Simulation summary

Within DFT-HSE06, interstitial H near the Si(001)/Al2O3 interface (3.7 Å into Si from interface 1, upper Si(001)/Al2O3 interface, 2 Si bonds at q = +1, 1 Si bonds at q = -1) (remark: one site in one model; this method missed its lab check) is found to have a Fermi-contact term A_iso for Si-29, atom of highest spin density, q = 0 of -157.0 MHz.
an O vacancy with added F near the interface of SiO2 on Si(001) (model 3) (5.6 Å into the amorphous SiO2 from interface 1) was studied in DFT-HSE06 (remark: one site in one model; this method missed its lab check), where its Fermi-contact term A_iso for Si-29, atom of highest spin density, q = 0 equals -1344.7 MHz.
a regular Si-Si bond with added H and OH near the interface of Si4O5N2 on Si(001) (0.1 Å from interface 2 on the amorphous Si4O5N2 side) was studied in DFT-HSE06 (remark: one site in one model; its depth differs with its charge; this method missed its lab check), where its Fermi-contact term A_iso for Si-29, atom of highest spin density, q = +1 equals -362.1 MHz.
Within DFT-HSE06, interstitial H near the interface of SiO2 on relaxed Si0.75Ge0.25(001) (in Si0.75Ge0.25, 8.6 Å from interface 1, bonds to 2 Si in charge state +1, to 1 Si in charge state -1) (remark: one site in one model; this method missed its lab check) is found to have a Fermi-contact term A_iso for Si-29, atom of highest spin density, q = 0 of -158.1 MHz.
a near-interface oxygen interstitial in HfO2/SiO2/strained Si0.75Ge0.25(001) (lattice-matched in plane to Si) (0.9 Å into amorphous SiO2 from interface 1, the upper Si0.75Ge0.25(001) face against SiO2, bonded to 2 Si at charge 0 and to 2 Si at charge -2) was studied in DFT-HSE06 (remark: one site in one model; its rebonding leaves an atom further out short of a bond; the defect moves or rebonds away from this site; this method missed its lab check), where its Fermi-contact term A_iso for Si-29, atom of highest spin density, q = -1 equals -276.8 MHz.
Within DFT-HSE06, an N vacancy with added H near the interface of Si3N4 on Si(001) (3.7 Å into the amorphous Si3N4 from interface 1) (remark: one site in one model; this method missed its lab check) is found to have a Fermi-contact term A_iso for Si-29, atom of highest spin density, q = -1 of -199.0 MHz.